DFT results

crystal, space group, case, method, remark, generalised stacking fault energy (GSFE) [mJ/m²]
Cu, Fm-3m, "midpoint of the slip by 1/6[11-2] on (111), in a short supercell", r²SCAN, not checked against measurements, 185